Computed values

Al3As2CuSe2 (P-4m2)
functional: PET-OMat-S (machine-learned potential)
volume per atom: 22.8 Å^3/atom

AlCuGaZr (Pmmm)
functional: DFT (LDA)
ΔHf: -0.47 eV/atom

Ni6TaZn (P-6m2)
functional: PET-OMat-S (machine-learned potential)
remark: without LO-TO splitting
highest optical phonon frequency at Γ: 277 cm^-1

Ca4Ni (Pm-3m)
functional: WC
DOS near EF (about ±0.2 eV): 0.701 states/eV per atom